Computed values

According to DFT-PBE, monoclinic barium selenite (BaSeO3) (P21/m) has a calculated smallest direct gap of 3.851 eV.
According to PBE+D3(BJ), a two-dimensional (2D) nanosheet of monoclinic MgP2TiS6 (C2) (2 layers) (remark: not the ground state) has a nearest-neighbor distance averaged over all atoms of 2.158 Å, a vertical height h between the lowest and highest atoms of 9.479 Å and a mean interlayer distance of 6.293 Å.
At the DFT (LDA) level, the (11-20) facet of rhombohedral SnPbSTe (R3m) (8.8 Å film) shows an EA of 4.0 eV.
At the DFT-PBEsol level, monoclinic Mg3ZnSSeTe2 (Pm) shows a hole effective mass (harmonic mean over directions) of 0.613 m0 and an E_mix (ref. Mg4SSeTe2 and Zn4SSeTe2, both Pm) of 31.95 meV atom⁻¹.
According to DFT (r2SCAN), a neutral Pb-on-Ca antisite in Ca3PbF8 (Pm-3m) (24-atom cell) has a calculated largest Eg near the Fermi energy of 5.077 eV and a calculated HOMO-LUMO gap of 5.077 eV.
According to DFT (LDA), the (100) facet of orthorhombic CaAg (Cmcm) (6.1 Å film) has a vacuum work function of 2.7 eV.
At the DFT-PBE level, the (11-20) facet of trigonal InAlPSb (P3m1) (4.3 Å film) shows a surface energy γ of 0.3 J/m^2.
According to PBE+D3, the (001) facet of tetragonal tellurium dioxide (TeO2) (P43212) (9.3 Å film) has an EA of 2.7 eV.